crystal	system	method	remark	energy relative to the polar form [meV per 8-atom cell]
NbOI$_{2}$-type monolayer NbOI$_{2}$	at +4% biaxial strain, in a form with no polar shift, on the polar form's lattice	LDA	not checked against measurements	139.06
NbOI$_{2}$-type NbOBr$_{2}$ monolayer	at -1% biaxial strain, in a form with no polar shift, on the polar form's lattice	PBEsol	not checked against measurements	1.31